First-principles data

Sc2Ru3Al (space group P6_3/mmc) by r2SCAN -> Sc 3d partial density of states at the Fermi level per eV per Sc atom 0.56, Ru 4d partial density of states at the Fermi level per eV per Ru atom 0.66, Al 3p partial density of states at the Fermi level per eV per Al atom 0.29